| Crystal | Symmetry | System | experimental value | Method | Remark | E_vac − E_VBM [eV] |
|---|---|---|---|---|---|---|
| Cu2InAlTe4 | I-42m | (100) surface, 6.1 Å film | - | r2SCAN | - | 4.86 |
| ordered W₀.₅Mo₀.₅SSe | - | ultrathin sheet | - | vdW-DF2 | doubtful | 6.23 |
| cesium beryllium phosphide (Cs₄BeP₂) | #166 | (11-20)-oriented surface, 14.9 Å film | - | HLE17 | - | 2.61 |
| Ag₂HgSiS₃Te(010) surface | #8 | 4.0 Å film | - | PBEsol | - | 5.47 |
| PtTeCl₂ | #2 | ultrathin sheet, 2 layers | - | r2SCAN | - | 7.07 |
| InAl2P2Sb | I-4m2 | (100) surface, 6.2 Å film | - | r2SCAN | - | 5.05 |
| BeZn2Te3 | Imm2 | (100) surface, 10.4 Å film | - | PBEsol+D3 | - | 5.24 |
| zinc hafnium nitride (ZnHfN₂) | #122 | (110)-oriented surface, 8.3 Å film | - | PBEsol | - | 3.99 |
| cadmium telluride(001) surface | #62 | 7.7 Å film | CdTe (F-43m): ionisation energy 5.8 eV | TPSS | doubtful: the cells may differ in a second way, such as a distortion that only some of them made, so their differences needn't come from the stated change | 5.53 |
| TeSO₄(100) surface | #46 | 9.9 Å film | - | BEEF-vdW | - | 6.57 |
| MnGeO3 | C2/c | (001) surface, 10.3 Å film | - | HSE06 | not the ground state | 6.07 |
| ordered TlBr₀.₈I₀.₂(110) surface | #139 | 13.3 Å film | - | HSE06 | - | 5.56 |
| calcium magnesium sulfide (CaMgS₂) | #63 | (001)-oriented surface, 8.2 Å film | - | r2SCAN | - | 5.35 |
| Rb₂MgHF₃(100) surface | #71 | 8.1 Å film | - | r²SCAN+rVV10 | - | 4.57 |
| Sr4SbTe2Cl | I4/mmm | (100) surface, 6.5 Å film | - | r2SCAN | - | 3.97 |
| NaMnCl3 | R-3 | (10-11) surface, 10.8 Å film | - | PBEsol | - | 5.20 |